Computed values

formula & symmetry & method & magnetic moment [μB per atom] \\
\hline
ErOs$_{2}$Si$_{2}$ & I4/mmm & GGA-PBEsol & 0.53 \\